First-principles data

crystal & system & functional & remark & average length of the stretching bonds [Å] \\
\hline
amorphous SiO2 surface with 4.1 OH groups per nm² & band of the antisymmetric C-H stretch of CH3 bonded to Si (4 modes per cell) at the reacting site after the step O-H* + SiMe3(NEt2) → O-SiMe2(NEt2)* + CH4, 1.5 nm² surface cell & rev-vdW-DF2 & one small patch, and a learned potential made the glass; the product may have lower forms & 1.102 \\